Within HSE12s, the (11-20) face of SrGaSi [P-6m2] (thickness t = 10.4 Å) is found to have a work function φ of 3.72 eV.

Within DFT-HSE06, the (001) face of LaPtAl [Pnma] (thickness t = 15.6 Å) (remark: doubtful: it includes the strain energy of another functional's geometry) is found to have a γ_surf of 1.34 J/m^2.

Within r2SCAN+SOC, Ti3Bi [C2/c] is found to have a density of states within about 0.4 eV of the Fermi energy of 0.997 states/eV per atom.

The (100) face of CoNi2Zn [I4/mmm] (thickness t = 5.3 Å) was studied in SOGGA, where its work function φ equals 4.72 eV.

Within PET-OMAD-S (machine-learned potential), the (10-10) face of indium(III) sulfide (In2S3) [R-3c] (thickness t = 7.6 Å) is found to have a γ_surf of 0.31 J/m^2.

Within DFT-r2SCAN, the (100) face of BaAg2SiS2Te2 [C2] (thickness t = 17.8 Å) (remark: doubtful: the cells may differ in a second way, such as a distortion that only some of them made, so their differences needn't come from the stated change) is found to have an ionization potential (IP) of 5.29 eV.

The (110) surface of Fe2IrAl3 [P4/mmm] (8.2 Å film) was studied in DFT-PBEsol, where its γ_surf equals 2.32 J/m^2.

Within DFT-HSE06, Ir5In3 [Cmmm] is found to have a heat of formation of -0.04 eV/atom.

Within TASK, ZnAlGaSiAs4 [I-4] is found to have a mh* (harmonic average over directions) of 0.269 m₀.

The (0001) face of Ba3IrC3N3 [P6_3/m] (thickness t = 11.4 Å) was studied in DFT-HSE06, where its ionization potential (IP) equals 2.00 eV.

Within DFT-r2SCAN, the (100) face of BaCaPb [P4/nmm] (thickness t = 10.5 Å) is found to have a theoretical minimum direct energy gap of 0.421 eV.

Within MS-B86bl, GdPd2In [Fm-3m] is found to have a density of states within about 0.2 eV of the Fermi energy of 0.524 states/eV per atom, an average vF of 6.477 10⁵ m/s, a spin polarization near EF of -0.20 % and a largest atomic spin magnetic moment of 6.896 μB.

Within HSE03, the (110) face of CoNiSi [Pnma] (thickness t = 8.8 Å) is found to have a density of states within about 0.2 eV of the Fermi energy of 0.257 states/eV per atom, a spin polarization near EF of 3.07 % and a largest atomic spin magnetic moment of 1.771 μB.

Within DFT-PBEsol, the (101) face of Hf4ZnGa [P4/mcc] (thickness t = 6.1 Å) is found to have a density of states within about 0.2 eV of the Fermi energy of 1.023 states/eV per atom.

V5CrPd2 [P-4m2] was studied in SevenNet-l3i5 (machine-learned potential), where its Hill shear modulus equals 36.67 GPa, its aggregate Young's modulus Y (VRH) equals 103.5 GPa, its highest Γ-point phonon frequency of the simulation cell equals 251.3 cm⁻¹, its alloy formation enthalpy from the Pm-3n parent compounds Cr3Pd and V3Pd equals -25.73 meV per atom, its VRH Poisson's ratio equals 0.411 and its polycrystalline longitudinal elastic wave velocity vl equals 5.564 km/s.

HfLi4Hg [C2/m] was studied in DFT-r2SCAN, where its bulk modulus K equals 31 GPa.

Within DFT-PBEsol, the (10-10) surface of Ta2RuN3 [P-62m] (13.3 Å film) is found to have a density of states within about 0.2 eV of the Fermi energy of 0.630 states/eV per atom.

Pb substituting for Cu in Cu2ZnGeTe4 [I-42m] (1 in 8) was studied in rMS-RPBEl (remark: doubtful: it includes the strain energy of another functional's geometry), where its substitution energy E_sub equals 1.09 eV.

The (11-20) surface of LuTeH [P-6m2] (9.6 Å film) was studied in DFT-r2SCAN, where its theoretical minimum direct energy gap equals 1.759 eV.

Within DFT (LDA), BaPdZn2 [Cmcm] (remark: doubtful: it includes the strain energy of another functional's geometry) is found to have a heat of formation of -0.42 eV/atom.

Within PBEsol+DMFT, a Nb_Al center in A15 Mo3Al [Pm-3n] (doped with 12.5% niobium) is found to have a largest long-lived d-shell local moment in the paramagnetic state of 0.079 μB and a maximum instantaneous local moment of a d shell of 1.758 μB.

The (10-10) face of MgAu4Zn2Al [R-3m] (thickness t = 3.9 Å) was studied in DFT-r2SCAN, where its average nearest-neighbor distance ⟨dNN⟩ equals 2.652 Å, its distance between the top and bottom atomic planes of the slab equals 3.251 Å and its smallest interatomic separation equals 2.533 Å.

Within optB88-vdW, an Ag_Ni center (site 1 of 2) in Co3Pd5Ni2 [P3m1] (doped with 25% silver) is found to have a density of states within about 0.4 eV of the Fermi energy of 1.243 states/eV per atom, a spin polarization near EF of -56.77 %, a net spin magnetic moment per cell of 15.67 μB and a largest atomic spin magnetic moment of 1.939 μB.

ordered Hf0.125Zr0.875N [C2/m] was studied in DFT-r2SCAN, where its a equals 5.607 Å, its cell parameter along the b axis equals 3.235 Å and its lattice parameter c equals 21.25 Å.

Within N12, the (010) face of Rh6NiAl5 [Cmmm] (thickness t = 18.8 Å) is found to have a total magnetic moment per atom of 0.08 μB/atom.

Within DFT-r2SCAN, ZrTi3Co2Ge2 [Pm] (remark: doubtful: the cell and its end members may not have kept one structure) is found to have an alloy formation enthalpy from the Pmc21 parent compounds Zr2CoGe and Ti2CoGe of -6.710 meV per atom.

Within DFT-PBEsol, Cd substituting for In in Zn2In3AlO8 [R-3m] (1 in 6) is found to have a substitution energy E_sub of 2.82 eV.

An O_i[0] center in InAl2BP4 [R3m] (relative to the pure elements, supercell of 32 atoms) was studied in DFT-HSE06 (remark: doubtful: it includes the strain energy of another functional's geometry), where its defect formation enthalpy ΔHf equals -3.65 eV.

uranium nitride (UN) [Fm-3m] was studied in LDA (VWN), where its total magnetic moment per atom equals 0.47 μB/atom.

Within HSE06+D3, As4TeS5 [Cm] is found to have an atomic volume of 23.1 A^3/atom.

A two-dimensional structure of Mg2Al2Se3Te2 [P-3m1] (1L) was studied in rVV10, where its effective mass of electrons equals 0.28 m₀.

A (001) film of PaCl4 (about 8 Å thick, with I for the outermost Cl) was studied in DFT-PBEsol (remark: doubtful), where its work function φ equals 4.38 eV.